HfWGe2Si2 (P4mm), on the lattice of NbWGe2Si2; MS-PBEl; calculated band gap: 0.00 eV
trigonal Cd$_{7}$Se$_{8}$Zn (No. 156); DD-RSH-CAM; calculated band gap: 1.99 eV
hexagonal AsLi$_{2}$PSr$_{2}$ (No. 187); r2SCAN meta-GGA; calculated band gap: 1.67 eV
Cd3Ag (Cmmm); MS-PBEl; calculated band gap: 0.00 eV
triclinic MgSe$_{3}$Te$_{2}$Zn$_{4}$ (No. 1); HSE06 hybrid DFT; calculated band gap: 2.47 eV
K2Li4LaAcAs4 (C2/m), +1% biaxial strain in the (001) plane, other dimensions held; HSE06 hybrid DFT; calculated band gap: 1.50 eV
orthorhombic Cl$_{2}$LiTl (No. 63); GGA-PBEsol; calculated band gap: 3.17 eV
tetragonal WZr$_{4}$ (No. 87); vdW-DF3-opt1; calculated band gap: 0.00 eV
tetragonal HgPbSe$_{2}$ (No. 115), +3% (110) biaxial strain, out-of-plane dimension fixed; GGA-PBEsol (remark: doubtful: the gap is so narrow that the bands may be crossed or inverted); calculated band gap: 0.14 eV
rhombohedral Ag$_{2}$HfI$_{6}$ (No. 148); evGW0@r2SCAN; calculated band gap: 2.96 eV
trigonal CaINSr (No. 164), ε$_{biax}$ = -1.5% in the (0001) plane; WC; calculated band gap: 2.04 eV
Mg3SiO (Pm-3m); r2SCAN meta-GGA; calculated band gap: 0.00 eV
monoclinic AlAs$_{2}$Ga$_{2}$InN$_{2}$ (No. 6), lattice parameters set to InGa$_{2}$AlN$_{2}$P$_{2}$ values; HSE06 hybrid DFT; calculated band gap: 0.00 eV
monoclinic Ag$_{3}$Br$_{3}$INa (No. 8); HSE06 hybrid DFT; calculated band gap: 2.95 eV
Cu2GaBTe4 (No. 82), uniaxially strained by -1% along [100]; HSE06 hybrid DFT; calculated band gap: 1.54 eV
Mg3HgS3Te (Pmm2); r2SCANh; calculated band gap: 1.67 eV
tetragonal Au$_{2}$GeHgTe$_{4}$ (No. 121); mBEEF; calculated band gap: 0.00 eV
SrMoF6 (P312); HSE06 hybrid DFT; calculated band gap: 2.28 eV
cubic CuMoNbZr (No. 216); HSE06 hybrid DFT; calculated band gap: 0.00 eV
tetragonal CoGa$_{2}$V (No. 123); PBEsol+SOC; calculated band gap: 0.00 eV
monoclinic AuClI$_{2}$Rb$_{4}$ (No. 10); HISS; calculated band gap: 3.97 eV
tetragonal GeIn$_{6}$N$_{8}$Zn (No. 111), lattice parameters set to Sc$_{6}$ZnGeN$_{8}$ values; GW (G0W0@HSE06); calculated band gap: 0.77 eV
tetragonal CFe$_{2}$Ga$_{2}$Y (No. 123); PBEsol+DMFT; calculated band gap: 0.00 eV
trigonal Cd$_{3}$MgSTe$_{3}$ (No. 156); WC; calculated band gap: 0.71 eV
trigonal LaO$_{6}$PtSb (No. 149), ε$_{biax}$ = -1.6% in the (0001) plane; DFT-LDA; calculated band gap: 2.61 eV
tetragonal IrPtTi$_{4}$ (No. 123); HISS; calculated band gap: 0.00 eV
tetragonal NbSiTi (No. 139); HSE06 hybrid DFT; calculated band gap: 0.00 eV
α-O$_{2}$Pb (No. 60), uniaxial strain ∥ [100]: -0.5%; HSE12+SOC; calculated band gap: 0.84 eV [measured: unstrained O2Pb (β, P42/mnm): optical gap = 1.7 eV]
rhombohedral MgPb$_{3}$Te$_{5}$Zn (No. 160); r2SCAN meta-GGA; calculated band gap: 0.00 eV
orthorhombic InMgY$_{2}$ (No. 71); HSE06 hybrid DFT; calculated band gap: 0.00 eV
orthorhombic CO$_{2}$ (No. 62), 3 GPa; M06-2X; calculated band gap: 11.25 eV
monoclinic CK$_{4}$N$_{4}$Si (No. 12); r2SCAN+D4; calculated band gap: 1.59 eV